Simulation summary

## FeGe(OH)<sub>6</sub> [P1]
PBE0 results
computed least direct gap: 4.25 eV

## Zn2P2S6 [C2/m]
MS2 results
formation energy: -0.45 eV/atom